Simulation summary

crystal	case	theory	remark	E_CBM - E(0/+) [eV]	E_CBM - E(-/0) [eV]	E(0/+) - E_VBM [eV]	E(-/0) - E_VBM [eV]
nitrogen substituting for oxygen in amorphous InGaZnO4 generated with a cooling rate of 270 K/ps	O site with Ga–O = 1.82 Å and In–O = 2.14, 2.32 Å before defect formation	DD-PBE0	a learned potential made the glass; not checked against measurements, and a related check on crystals missed; a single hole may be bound too weakly; one site in one model	0.66	1.36	2.76	2.06